Simulation summary

LDA gives (Al, Ta) co-doped SrTiO₃ perovskite (1 Al and 1 Ta on Ti sites per 4 f.u.) (lowest arrangement found, stress-free, space group P4/m, pseudocubic axes a ≤ b ≤ c, single domain at 0 K and fixed strain) (remark: the same calculation in r2SCAN+rVV10 missed its lab check; functionals disagree over twofold along one direction; omits the quantum motion that keeps real SrTiO3 non-polar) an isotropic average of the static dielectric tensor of 70.5, a static dielectric constant ε0 in the a direction of 56.4, a b-axis static dielectric constant of 56.4 and a c-axis static dielectric constant of 98.7.

PBEsol predicts that dual cation-doped m-Hf₀.₅Zr₀.₅O₂ (P21/c) with La on 6.25% and Ti on 3.12% of cation sites and charge-compensating vacancies on 1.56% of O sites (zero pressure, one Zr₁₅Hf₁₄La₂TiO₆₃ SQS) has a direction-averaged clamped-strain static permittivity of 20.5, a lowest principal static dielectric constant at constant strain of 17.4, an intermediate principal static κ at fixed strain of 21.0 and a largest principal low-frequency dielectric constant, clamped (fixed strain) of 23.1.

r2SCAN gives gallium-doped tetragonal Hf₀.₅Zr₀.₅O₂ (space group P42/nmc) with Ga on 6.25% of its cation sites and compensating vacancies on 1.56% of its O sites (on a (111) polar-phase template at +2% epitaxial strain, in its own energetically favored orientation, one Hf₁₅Zr₁₅Ga₂O₆₃ quasirandom configuration) (remark: the same calculation in r2SCAN+rVV10 missed its lab check; the tetragonal cell is distorted, and is tetragonal only on average) a direction-averaged clamped-strain static permittivity of 46.6, an out-of-plane static dielectric constant (constant strain, fourfold axis ~55° from the surface normal) of 40.7, a lowest principal static dielectric constant at constant strain of 18.4, an intermediate principal static κ at fixed strain of 43.1 and a largest principal low-frequency dielectric constant, clamped (fixed strain) of 78.2.

r2SCAN predicts that polar orthorhombic (Pca21) ZrO2 with La on 6.25% of the cation sites and compensating vacancies on 1.56% of the O sites ((001) film at -2% biaxial strain, one quasi-random Zr30La2O63 cell) (remark: not checked against measurements) has a direction-averaged clamped-strain static permittivity of 25.8, an out-of-plane static dielectric constant at fixed strain of 30.4, a mean electronic dielectric constant of 5.00, a low-frequency dielectric constant along [100], the long axis, at constant strain of 21.5, a static dielectric tensor component ε22 at constant strain of 25.5 and a κ along the polar axis c (static, fixed strain) of 30.4.

r2SCAN gives tetragonal (P42/nmc) HfO2 with Ni on 3.12% of the cation sites and compensating vacancies on 1.56% of the O sites (stress-free, one quasi-random Hf31NiO63 cell) (remark: the same calculation in r2SCAN+rVV10 missed its lab check; the tetragonal cell is distorted, and is tetragonal only on average; the cell is held, and may deform if free; functionals disagree widely) a direction-averaged clamped-strain static permittivity of 37.9, a lowest principal static dielectric constant at constant strain of 19.4, an intermediate principal static κ at fixed strain of 36.9 and a largest principal low-frequency dielectric constant, clamped (fixed strain) of 57.4.

LDA predicts that Be-doped monoclinic Hf₀.₅Zr₀.₅O₂ (P21/c) with Be on 3.12% of cation sites and charge-compensating vacancies on 1.56% of O sites (on a (111) polar-phase template at 0% epitaxial strain, in its own energetically favored orientation, one Zr₁₆Hf₁₅BeO₆₃ quasirandom configuration) (remark: not checked against measurements; the monoclinic phase is strongly distorted) has a direction-averaged clamped-strain static permittivity of 25.3, a strain-clamped static permittivity along the film normal, long axis at ~55° and twofold axis at ~55° to the normal, normal within its acute angle of 23.5, a mean electronic dielectric constant of 5.08, a lowest principal static dielectric constant at constant strain of 17.6, an intermediate principal static κ at fixed strain of 24.0 and a largest principal low-frequency dielectric constant, clamped (fixed strain) of 34.4.

r2SCAN predicts that tetragonal (P42/nmc) ZrO2 with Si on 6.25% of the cation sites (clamped to the polar phase's (001) plane at -3% biaxial strain, in its own lowest orientation, one quasi-random Zr30Si2O64 cell) (remark: the same calculation in r2SCAN+rVV10 missed its lab check; the tetragonal cell is distorted, and is tetragonal only on average) has a direction-averaged clamped-strain static permittivity of 28.2, a total (electronic + ionic) out-of-plane dielectric constant at fixed strain, with the fourfold axis normal to the film of 20.4, a lowest principal static dielectric constant at constant strain of 19.9, an intermediate principal static κ at fixed strain of 30.0 and a largest principal low-frequency dielectric constant, clamped (fixed strain) of 34.8.

PBEsol gives a (111) superlattice of perovskite SrTiO3 and CaTiO3 (3 and 1 cation planes in turn, stress-free, space group R3, pseudocubic axes a ≤ b ≤ c, single domain at 0 K and fixed strain) (remark: the same calculation in r2SCAN+rVV10 missed its lab check; functionals disagree over twofold along one direction; functionals disagree on how polar it is; the cell is polar, so this may be a frozen ferroelectric's response; omits the quantum motion that keeps real SrTiO3 non-polar) an isotropic average of the static dielectric tensor of 116, a total (electronic + ionic) out-of-plane dielectric constant of 84.6, a static dielectric constant ε0 in the a direction of 115, a b-axis static dielectric constant of 116 and a c-axis static dielectric constant of 118.